DFT results

We ran PBEsol on BaGe$_3$O$_4$ (space group #190) (at the lattice parameters of BaSn$_3$O$_4$) and found that its C13 is 1.22 GPa, its C33 is 107.7 GPa, its C44 is 26.25 GPa and its Poisson's ratio ν$_H$ in the Hill approximation is 0.149. We ran r2SCAN on O$_8$TaV$_3$ (space group #148) (at the lattice parameters of TaIr$_3$O$_8$) and found that its C13 is 169.2 GPa, its C33 is 266.8 GPa, its C44 is 55.01 GPa, its maximum site-projected spin moment is 1.267 μB, its Poisson's ratio ν$_H$ in the Hill approximation is 0.397 and its polycrystalline longitudinal elastic wave velocity v$_l$ is 6.643 km/s. When NiRu$_2$Sn (space group #123) is calculated with PBEsol, the C13 is 201.1 GPa, the C33 is 304.0 GPa, the C44 is 169.8 GPa, the Poisson's ratio ν$_H$ in the Hill approximation is 0.302, the polycrystalline longitudinal elastic wave velocity v$_l$ is 5.804 km/s and the transverse acoustic velocity v$_T$ in polycrystalline form is 3.091 km/s. We ran PBEsol on Ba$_3$SSe$_2$ (space group #164) and found that its C13 is 31.36 GPa, its C33 is 63.86 GPa, its C44 is 32.73 GPa, its Poisson's ratio ν$_H$ in the Hill approximation is 0.263, its polycrystalline longitudinal elastic wave velocity v$_l$ is 3.880 km/s and its transverse acoustic velocity v$_T$ in polycrystalline form is 2.200 km/s. When BGaN$_2$ (space group #160) is calculated with PBEsol, the C13 is 113.1 GPa, the C33 is 660.7 GPa, the C44 is 132.2 GPa, the Poisson's ratio ν$_H$ in the Hill approximation is 0.269, the empirical-model Hv is 20.29 GPa and the polycrystalline longitudinal elastic wave velocity v$_l$ is 8.983 km/s. We ran r2SCAN on In$_2$Sr (space group #191) (remark: doubtful: it relaxed to a cell whose proportions differ from the given one's by over 8%) and found that its C13 is 27.55 GPa, its C33 is 18.68 GPa, its C44 is 26.82 GPa, its Poisson's ratio ν$_H$ in the Hill approximation is 0.236, its polycrystalline longitudinal elastic wave velocity v$_l$ is 2.964 km/s and its transverse acoustic velocity v$_T$ in polycrystalline form is 1.742 km/s. When NiS$_2$ (nickel disulfide) (space group #164) is calculated with rev-vdW-DF2, the C13 is 34.03 GPa, the C33 is 60.95 GPa, the C44 is 19.14 GPa and the Poisson's ratio ν$_H$ in the Hill approximation is 0.282. We ran LDA on Fe5GaSi2 (space group I4/mmm) and found that its C13 is 189.3 GPa, its C33 is 430.7 GPa, its C44 is 173.5 GPa, its maximum site-projected spin moment is 2.154 μB, its magnetocrystalline anisotropy K per atom (K > 0 for an easy axis) is -0.005 meV atom⁻¹ and its MCA energy density (+ easy axis, − easy plane) is -0.078 MJ/m³. When MnPd$_6$Ta (space group #123) (under an applied pressure of 10 GPa) is calculated with HSE12, the C13 is 181.5 GPa, the C33 is 322.6 GPa, the C44 is 131.9 GPa, the maximum site-projected spin moment is 4.543 μB, the Poisson's ratio ν$_H$ in the Hill approximation is 0.302 and the polycrystalline longitudinal elastic wave velocity v$_l$ is 5.436 km/s. We ran PBEsol on Cl$_4$HLi$_5$ (space group #139) and found that its C13 is 19.76 GPa, its C33 is 56.15 GPa, its C44 is 25.17 GPa, its Poisson's ratio ν$_H$ in the Hill approximation is 0.217, its polycrystalline longitudinal elastic wave velocity v$_l$ is 5.792 km/s and its transverse acoustic velocity v$_T$ in polycrystalline form is 3.482 km/s. When CsLuTe$_2$ (space group #194) is calculated with r2SCAN, the C13 is 17.99 GPa, the C33 is 58.56 GPa, the C44 is 19.23 GPa, the Poisson's ratio ν$_H$ in the Hill approximation is 0.248, the polycrystalline longitudinal elastic wave velocity v$_l$ is 2.987 km/s and the transverse acoustic velocity v$_T$ in polycrystalline form is 1.729 km/s. We ran r2SCAN on Pb (lead) (space group #139) and found that its C13 is 39.77 GPa, its C33 is 66.74 GPa, its C44 is 11.15 GPa and its Poisson's ratio ν$_H$ in the Hill approximation is 0.421. Experiment gives Pb (Fm-3m) a Poisson's ratio of 0.425. When AgAl$_4$Au$_3$O$_8$ (space group #166) is calculated with r2SCAN, the C13 is 90.28 GPa, the C33 is 515.9 GPa, the C44 is 32.44 GPa, the Poisson's ratio ν$_H$ in the Hill approximation is 0.321, the polycrystalline longitudinal elastic wave velocity v$_l$ is 5.768 km/s and the transverse acoustic velocity v$_T$ in polycrystalline form is 2.962 km/s. When HgK$_2$Se$_4$Sn (space group #121) is calculated with LDA, the C13 is 14.15 GPa, the C33 is 70.00 GPa, the C44 is 12.84 GPa, the Poisson's ratio ν$_H$ in the Hill approximation is 0.263, the polycrystalline longitudinal elastic wave velocity v$_l$ is 2.981 km/s and the transverse acoustic velocity v$_T$ in polycrystalline form is 1.690 km/s. We ran r2SCAN on WC-type MoN (space group P-6m2) and found that its C13 is 238.1 GPa, its C33 is 754.8 GPa, its C44 is 128.1 GPa, its Poisson's ratio ν$_H$ in the Hill approximation is 0.290, its polycrystalline longitudinal elastic wave velocity v$_l$ is 8.225 km/s and its transverse acoustic velocity v$_T$ in polycrystalline form is 4.476 km/s. When BaYSe2H (space group P4/mmm) is calculated with PBEsol, the C13 is 14.38 GPa, the C33 is 92.58 GPa, the C44 is 18.59 GPa, the Poisson's ratio ν$_H$ in the Hill approximation is 0.254, the polycrystalline longitudinal elastic wave velocity v$_l$ is 4.315 km/s and the transverse acoustic velocity v$_T$ in polycrystalline form is 2.477 km/s. When Sr2CoAl (space group R3m) is calculated with r2SCAN, the C13 is 9.74 GPa, the C33 is 36.31 GPa, the C44 is 4.30 GPa, the Poisson's ratio ν$_H$ in the Hill approximation is 0.358, the polycrystalline longitudinal elastic wave velocity v$_l$ is 3.259 km/s and the transverse acoustic velocity v$_T$ in polycrystalline form is 1.532 km/s. We ran PBEsol on LiO$_2$Ta (space group #194) and found that its C13 is 47.90 GPa, its C33 is 257.6 GPa, its C44 is 64.89 GPa, its Poisson's ratio ν$_H$ in the Hill approximation is 0.227, its polycrystalline longitudinal elastic wave velocity v$_l$ is 5.799 km/s and its transverse acoustic velocity v$_T$ in polycrystalline form is 3.446 km/s. When Al$_3$Ca$_3$NbO$_{14}$Sn$_2$ (space group #150) is calculated with r2SCAN (remark: doubtful: the cell is unstable against strain in DFT), the C13 is 77.31 GPa, the C33 is 231.0 GPa and the C44 is 34.96 GPa. When CaBePH (space group P3m1) is calculated with r2SCAN, the C13 is 28.87 GPa, the C33 is 114.5 GPa, the C44 is 60.77 GPa, the Poisson's ratio ν$_H$ in the Hill approximation is 0.176, the polycrystalline longitudinal elastic wave velocity v$_l$ is 7.950 km/s and the transverse acoustic velocity v$_T$ in polycrystalline form is 4.987 km/s. When NbPt (space group #129) is calculated with PBEsol, the C13 is 168.9 GPa, the C33 is 359.4 GPa, the C44 is 111.5 GPa and the Poisson's ratio ν$_H$ in the Hill approximation is 0.366. We ran HSE06 on AgGaPdPt (space group #99) and found that its C13 is 121.9 GPa, its C33 is 186.1 GPa, its C44 is 63.61 GPa, its Poisson's ratio ν$_H$ in the Hill approximation is 0.342, its polycrystalline longitudinal elastic wave velocity v$_l$ is 4.113 km/s and its transverse acoustic velocity v$_T$ in polycrystalline form is 2.016 km/s. We ran PBEsol on AsLaPd (space group #187) and found that its C13 is 54.52 GPa, its C33 is 137.6 GPa, its C44 is 37.71 GPa, its Poisson's ratio ν$_H$ in the Hill approximation is 0.316, its polycrystalline longitudinal elastic wave velocity v$_l$ is 4.444 km/s and its transverse acoustic velocity v$_T$ in polycrystalline form is 2.304 km/s. We ran PBEsol on CMoNTi (space group #123) and found that its C13 is 128.0 GPa, its C33 is 748.6 GPa, its C44 is 158.4 GPa, its Poisson's ratio ν$_H$ in the Hill approximation is 0.290, its polycrystalline longitudinal elastic wave velocity v$_l$ is 8.612 km/s and its transverse acoustic velocity v$_T$ in polycrystalline form is 4.685 km/s. When 9R-barium germanate is calculated with PBEsol, the C13 is 48.82 GPa, the C33 is 312.9 GPa, the C44 is 48.96 GPa, the Poisson's ratio ν$_H$ in the Hill approximation is 0.262, the polycrystalline longitudinal elastic wave velocity v$_l$ is 5.709 km/s and the transverse acoustic velocity v$_T$ in polycrystalline form is 3.243 km/s. When COTe (space group R3m) is calculated with LDA, the C13 is 3.30 GPa, the C33 is 60.62 GPa, the C44 is 4.50 GPa and the Poisson's ratio ν$_H$ in the Hill approximation is 0.258. We ran PBEsol on NiOs$_2$W (space group #123) and found that its C13 is 280.8 GPa, its C33 is 512.2 GPa, its C44 is 229.4 GPa, its Poisson's ratio ν$_H$ in the Hill approximation is 0.276, its polycrystalline longitudinal elastic wave velocity v$_l$ is 5.605 km/s and its transverse acoustic velocity v$_T$ in polycrystalline form is 3.117 km/s. When Ba2IrO4 (space group I4/mmm) (on the lattice of Sr2IrO4) is calculated with HSE06, the C13 is 120.6 GPa, the C33 is 386.6 GPa, the C44 is 35.05 GPa, the Poisson's ratio ν$_H$ in the Hill approximation is 0.409, the polycrystalline longitudinal elastic wave velocity v$_l$ is 5.441 km/s and the transverse acoustic velocity v$_T$ in polycrystalline form is 2.139 km/s. When Ba2AsH (space group P4/nmm) is calculated with r2SCAN, the C13 is 14.46 GPa, the C33 is 92.14 GPa, the C44 is 13.68 GPa, the Poisson's ratio ν$_H$ in the Hill approximation is 0.276, the polycrystalline longitudinal elastic wave velocity v$_l$ is 3.449 km/s and the transverse acoustic velocity v$_T$ in polycrystalline form is 1.919 km/s. We ran PBEsol on Be2Zn3SSe4 (space group I-4m2) and found that its C13 is 57.52 GPa, its C33 is 108.6 GPa, its C44 is 46.43 GPa, its Poisson's ratio ν$_H$ in the Hill approximation is 0.287, its polycrystalline longitudinal elastic wave velocity v$_l$ is 5.050 km/s and its transverse acoustic velocity v$_T$ in polycrystalline form is 2.758 km/s. We ran HSE06 on FePdS$_2$ (space group #187) (at the lattice parameters of VPdS$_2$) and found that its C13 is 66.97 GPa, its C33 is 376.9 GPa, its C44 is 23.37 GPa, its maximum site-projected spin moment is 2.986 μB, its Poisson's ratio ν$_H$ in the Hill approximation is 0.323 and its polycrystalline longitudinal elastic wave velocity v$_l$ is 4.991 km/s. When Co2MnPd (space group P4/nmm) is calculated with LDA, the C13 is 213.5 GPa, the C33 is 291.6 GPa, the C44 is 139.9 GPa, the maximum site-projected spin moment is 2.028 μB, the element-resolved orbital moment for the most magnetic element is 0.015 μB and the Poisson's ratio ν$_H$ in the Hill approximation is 0.335.